Simulation summary

dangling-bond center As2O≡In• near the interface between HfO2 and an In-terminated InAs(001) substrate, 0.3 Å into the InAs from interface 1, the upper cation-terminated (001) face of InAs against HfO2, total charge 0, reaction: In• + H2 → In-H + H by LC-ωPBE (remark: one path at one site in one model; not checked against measurements) -> ΔE_rxn (separated reactants → separated products) 1.64 eV
a C dangling bond (backed by three Si) near the interface of SiO2 on the polar faces of 4H-SiC, 0.8 Å into the 4H-SiC from interface 2, the C face, (000-1), of 4H-SiC against SiO2, total charge 0, reaction: C• + H2 → C-H + H by r²SCAN+rVV10 (remark: one path at one site in one model; the same calculation in HSE06 missed its lab check) -> ΔE_rxn (separated reactants → separated products) 0.35 eV